AsPTe2S4 [#1]
functional: DFT (PBEsol)
mean electron effective mass: 0.32 m_e